DFT results

LDA run on Mo4Se5Te3 (Pm, no. 6) (remark: doubtful) finished: average electron effective mass = 0.66 m_e
PBE+D3(BJ) run on SrC2N2Se2 (C2/c, no. 15), -3.6% uniaxial strain along [001] (remark: doubtful) finished: average electron effective mass = 1.63 m_e